First-principles data

crystal  space group  case  functional  remark  surface energy γ [J/m^2]
orthorhombic HfZr2N3(0 1 0) slab  Pmmn, No. 59  t_film = 6.9 Å  DFT-r2SCAN  doubtful: it includes the strain energy of another functional's geometry  1.59